With r2SCAN, we obtain for Rh2CuPb (Fm-3m) a theoretical density of 12.90 g/cm^3, a mean nearest-neighbour distance of 2.711 Å, a unit-cell edge length a of 6.260 Å and a mean Pb-site bond distance (CN = 8) of 2.711 Å.
Calculations on NbMoSi (Ima2) with r2SCAN yield a theoretical density of 7.827 g/cm^3, a mean nearest-neighbour distance of 2.568 Å, a unit-cell edge length a of 5.046 Å, a unit-cell parameter b of 6.045 Å, a unit cell dimension c of 6.036 Å and a mean Nb-site bond distance (CN = 15) of 2.975 Å.
With r2SCAN, we obtain for CSi7 (Amm2) a theoretical density of 2.482 g/cm^3, a mean nearest-neighbour distance of 2.144 Å, a unit-cell edge length a of 3.647 Å, a unit-cell parameter b of 7.361 Å, a unit cell dimension c of 10.40 Å and a mean C-site bond distance (CN = 4) of 2.064 Å.
Calculations on NiPd2Pt3Sb6 (R-3) with r2SCAN yield a theoretical density of 10.86 g/cm^3, a mean nearest-neighbour distance of 2.712 Å, a unit-cell edge length a of 7.138 Å, a unit cell dimension c of 16.50 Å, an average nearest-neighbor distance around Ni (CN = 8) of 2.707 Å and an average nearest-neighbor distance around Pd (CN = 8) of 2.765 Å.